First-principles data

monoclinic Hf4Ti2Al3C3 in C2/c by r2SCAN → Bader volume averaged over Hf sites 14.1 Å3, Bader volume averaged over Ti sites 10.1 Å3, Bader volume averaged over Al sites 23.4 Å3, Bader volume averaged over C sites 13.5 Å3
Sc6NiSn2 in P-62m by r2SCAN → Bader volume averaged over Sc sites 14.2 Å3, Bader volume averaged over Ni sites 33.7 Å3, Bader volume averaged over Sn sites 39.6 Å3